Simulation summary

HfAl₄GeSb (Pmm2) / r²SCAN / ΔE_f: -0.13 eV atom⁻¹
CrNb₆O₄ (I4mm) / r²SCAN / ΔE_f: -1.55 eV atom⁻¹
Ag₂CuF₆ (P2₁/c) / PBE0 / ΔE_f: -1.38 eV atom⁻¹
Sc₂SnSb₂S₈ (C2/m) / HSE06+D3 / ΔE_f: -1.02 eV atom⁻¹
Zn₅CN₂ (I-4m2) / r2SCAN+rVV10 / ΔE_f: -0.04 eV atom⁻¹
GaB (P-3) / r²SCAN / ΔE_f: 0.25 eV atom⁻¹
CuC8 (Pmmm) / r2SCAN+rVV10 / ΔE_f: 0.31 eV atom⁻¹
Au2RuSe3 (P-1) / r2SCAN+rVV10 / ΔE_f: -0.14 eV atom⁻¹
Fe₁₅Al₄Ge₄O₃₂ (R3) / r²SCAN / ΔE_f: -1.89 eV atom⁻¹
ZnSiSb2 (I-42d), no spin / r2SCAN+rVV10 / ΔE_f: 0.00 eV atom⁻¹
MgNi₁₀Fe₁₄O₃₂ (C2/m) / r²SCAN / ΔE_f: -1.55 eV atom⁻¹
InTiIrO₅ (Cc) / r2SCAN+U / ΔE_f: -2.00 eV atom⁻¹
Cs3Ca7Cl2F15 (Cmmm) / r²SCAN / ΔE_f: -3.81 eV atom⁻¹
antiperovskite Mn₃SnN (Pm-3m) / r²SCAN / ΔE_f: -0.33 eV atom⁻¹
CuGeSbS4 (R3c) / optB86b-vdW / ΔE_f: -0.28 eV atom⁻¹
EuNi₃N₃ (C2/c) / r²SCAN / ΔE_f: -0.16 eV atom⁻¹
Cu₄O (Cmme) / r²SCAN / ΔE_f: -0.26 eV atom⁻¹
Cd₄MnFe₄Al₆S₂₀ (R-3m) / r²SCAN / ΔE_f: -0.91 eV atom⁻¹
Ag₂OF (Pbam) / r²SCAN / ΔE_f: -0.65 eV atom⁻¹
rock-salt vanadium(III) nitride / r²SCAN / ΔE_f: -1.22 eV atom⁻¹; vs experimental value: formation enthalpy -217.5 kJ/mol (298 K)
GeB2Se5 (C2) / r2SCAN+rVV10 / ΔE_f: -0.15 eV atom⁻¹
Cu₂MnHfS₄ (C2/c) / r2SCAN+rVV10 / ΔE_f: -1.03 eV atom⁻¹
Ti₃MoN₅ (P2₁) / r²SCAN / ΔE_f: -1.47 eV atom⁻¹
AuInGa₂O₆ (Cm) / r²SCAN / ΔE_f: -1.38 eV atom⁻¹